## amorphous SiO2 with a surface OH density of 4.1 nm⁻², band of the symmetric C-H stretch of CH2 bonded to two C (2 modes per cell) at the reacting site after the step O-H* + SiMe3(NC4H8) → O-SiMe2(NC4H8)* + CH4, cell covering 1.5 square nanometres
rev-vdW-DF2 results
remark: not checked against measurements; one small patch, and a learned potential made the glass; the product may have lower forms
infrared intensity per cell for polarization perpendicular to the surface: 3.3 km/mol